First-principles data

* clean TiN(100) surface after addition of 11.2 Cl/nm², recoil ejection of TiCl from the surface, outward normal recoil direction for the entire TiCl unit, held by 1 Ti-N and 4 Ti-Cl bonds to the surface, Ti 2.28 Å below the uppermost atom, 0.71 nm² slab at 0 K: r2SCAN meta-GGA Ti–N internuclear separation for the bond holding it to the surface before the recoil is applied 2.17 Å, mean length of its Ti-Cl bonds to the surface before the kick 2.35 Å, length of the group's internal Ti-Cl bond before the kick 2.28 Å, summed Bader atomic charges of the moiety before the momentum kick 1.37 e, q_Bader of the kicked Ti (before the kick) 1.92 e, mean Bader charge on the bonded Cl neighbors before the kick -0.57 e